DFT results

Al2O3(0001) (α phase, clean surface), surface Al atom (bonded to 6 O; 0.6 Å below the adsorbate-free surface's top heavy atom) beside intact adsorbed AlEt3, coverage 0.73 per nm² by PBEsol ΔSCF on r²SCAN+rVV10 geometries (remark: its lab check passed, but had no case like this; its calibration, in a metal, may not carry over; at best metastable, as a reacted form is lower) => Al 2p3/2 XPS binding energy referred to the vacuum level of the surface before adsorption and calibrated to a single measured peak 78.50 eV
pristine NiAl(110), surface Al atom (bonded to 6 Ni and 2 Al, and to N of the adsorbate; 0.6 Å above the adsorbate-free surface's top heavy atom) beside intact adsorbed HfCp(NMe2)3, coverage 1.08 per nm² by PBEsol ΔSCF on r²SCAN+rVV10 geometries (remark: its lab check passed, but had no case like this; its calibration, in a metal, may not carry over) => binding energy of the Al 2p3/2 photoemission line (zero at the Fermi level, calibrated using one measured line) 72.77 eV